First-principles data

We ran PBEsol on a random distribution of O on the N sublattice of NW<sub>2</sub> (space group I4<sub>1</sub>/amd, #141) (3.1 defects per 100 lattice sites, i.e. 9% of the N sublattice) and found that its root-mean-square displacement of atoms from their ideal lattice positions is 0.06 Å and its largest principal strain against the perfect crystal at equal volume (in any cell, uncertain by up to 2 points) is 0.5 %.

We ran PBEsol on a random distribution of interstitial oxygen in AlMo<sub>3</sub> (space group Pm-3n, #223) (6.2 defects per 100 lattice sites) and found that its root-mean-square displacement of atoms from their ideal lattice positions is 0.14 Å, its largest principal strain against the perfect crystal at equal volume (in any cell, uncertain by up to 2 points) is 0.9 %, its average CN (interstitial–Al) is 1 and its average CN (interstitial–Mo) is 3.4.